First-principles data

formula  symmetry  case  functional  result
BiBa2NbO6  P4/mmm  -  MACE-MPA-0 (machine-learned potential)  bulk modulus 106 GPa
C5 Ge1  P3m1, No. 156  -  GFN1-xTB (tight binding)  calculated band gap 1.69 eV
B6 Cr3 Ni20  Fm$\bar{3}$m, No. 225  -  DFT (PBE)  largest spin moment on one atom 2.670 μB
B19 WIr  Pmma, No. 51  under +2.25% shear between [001] and [010]  DFT (PBEsol)  density of states within about 0.2 eV of the Fermi level 0.611 states/eV per atom; mean Fermi velocity 5.801 10⁵ m/s; energy relative to the unstrained cell 3.996 meV/atom; shear stress 3.839 GPa